At the HSE06 hybrid DFT level, cubic MgZn3O4 [P-43m] shows a ΔEf of -1.82 eV atom⁻¹.

According to DFT (PBEsol), monoclinic Sr2YBiO6 [C2/m] has a low-frequency dielectric constant of 28.3.

According to MS1, tetragonal SrGaAlTe4 [P4/nbm] has a V/N of 33.9 Å³ per atom.

According to r2SCAN meta-GGA, trigonal MgLaCo2P2 [P-3m1] has a calculated band-gap energy of 0.00 eV.

According to r2SCAN meta-GGA, orthorhombic Cd2Zn2S3Se [Amm2] has a lattice constant a of 3.990 Å, a b-axis lattice constant of 8.035 Å, a lattice constant c of 11.54 Å, a mass density of 4.766 g/cc and a mean nearest-neighbor separation of 2.415 Å.

At the r2SCAN meta-GGA level, tetragonal Mg9InSi2 [P4/mmm] shows a mass density of 2.697 g/cc, a mean nearest-neighbor separation of 2.999 Å, a lattice constant a of 4.294 Å, a lattice constant c of 13.02 Å and a mean bond length between the Si site and its 12 nearest neighbours of 3.013 Å.

According to DFT-LDA, Ca2ScTaO6 [P4/mmm] has a calculated minimum direct energy gap of 2.667 eV.

According to r²SCAN+D3(BJ)-ATM, orthorhombic Ca2Cd2SiGe [Imma] (remark: doubtful) has a DOS within ~0.4 eV of EF of 0.182 states/eV per atom.

At the optPBE-vdW level, NiPdAg2O4 [P2/m] shows a calculated band-gap energy of 0.00 eV.

As measured, Ni3Al (Pm-3m) has a saturation moment per atom of 0.0575 μB (L12). At the r²SCAN+rVV10 level, L12 trinickel aluminide shows a total magnetic moment per atom of 0.22 μ_B/atom.

According to optB88-vdW, monoclinic Hf2ZrTe3S2Se [Cm] has a ΔEf of -1.31 eV atom⁻¹.

According to r2SCAN meta-GGA, Ga3AlO6 [R-3] has a relative permittivity εr (electronic contribution, averaged over directions) of 3.729, a long-wavelength refractive index n∞ averaged over polarisation directions of 1.931 and an optical birefringence (extraordinary minus ordinary) of -0.029.